DFT results

Within r²SCAN, Si in an interstitial position in Al6 Co1 Ga2 in P-62m (remark: with the framework broken) is found to have a Si binding energy (one added atom) of -0.32 eV. Within r²SCAN, interstitial Si in Cs2K2TeO5 in P42/mnm (remark: with the framework broken) is found to have a Si binding energy (one added atom) of 3.39 eV. Within r2SCAN+rVV10, interstitial Si in AgCu2SbTe4 in I-42m (remark: with the framework broken) is found to have a Si binding energy (one added atom) of -1.36 eV. Within r²SCAN, Si in an interstitial position in N5 Nb4 in I4/m is found to have a Si binding energy (one added atom) of -1.53 eV, a relaxation volume Ω_rel of an interstitial silicon atom of 2.9 Å^3 and a total magnetic moment of the cell with one extra Si atom relative to the pristine cell of 0.00 Bohr magnetons. Si in an interstitial position in C1 Nb3 in Pmmn was studied in r²SCAN (remark: with one C atom pushed out of its site, with the framework broken), where its Si binding energy (one added atom) equals -2.28 eV. Si in an interstitial position in N6 Nb5 in P63/mcm was studied in r²SCAN, where its Si binding energy (one added atom) equals -1.08 eV, its relaxation volume Ω_rel of an interstitial silicon atom equals 1.9 Å^3 and its total magnetic moment of the cell with one extra Si atom relative to the pristine cell equals 0.00 Bohr magnetons. Si in an interstitial position in Be1 Cd3 Se4 in P-43m was studied in r2SCAN+rVV10, where its Si binding energy (one added atom) equals -3.41 eV, its relaxation volume Ω_rel of an interstitial silicon atom equals 30.7 Å^3 and its total magnetic moment of the cell with one extra Si atom relative to the pristine cell equals 0.00 Bohr magnetons. Within r²SCAN, Si in an interstitial position in Al1 Hf4 N3 in P63/mmc is found to have a Si binding energy (one added atom) of -0.64 eV, a relaxation volume Ω_rel of an interstitial silicon atom of 5.4 Å^3 and a total magnetic moment of the cell with one extra Si atom relative to the pristine cell of 0.00 Bohr magnetons. Interstitial Si in Ba2NiUO6 in Fm-3m was studied in r2SCAN+U, where its Si binding energy (one added atom) equals 0.95 eV, its relaxation volume Ω_rel of an interstitial silicon atom equals 30.4 Å^3 and its total magnetic moment of the cell with one extra Si atom relative to the pristine cell equals 2 Bohr magnetons. Within r²SCAN, Si in an interstitial position in As1 S1 Sc2 in R-3m (remark: with one S atom pushed out of its site) is found to have a Si binding energy (one added atom) of -4.09 eV and a relaxation volume Ω_rel of an interstitial silicon atom of 35.6 Å^3. Within r²SCAN, interstitial Si in Ti7SiN8 in Fm-3m (remark: sensitive to the k-mesh, with the framework broken) is found to have a Si binding energy (one added atom) of -5.76 eV. Interstitial Si in Mn5Si3-type Zr5Si3 in P63/mcm was studied in r²SCAN, where its Si binding energy (one added atom) equals 0.63 eV, its relaxation volume Ω_rel of an interstitial silicon atom equals 13.5 Å^3 and its total magnetic moment of the cell with one extra Si atom relative to the pristine cell equals 0.00 Bohr magnetons.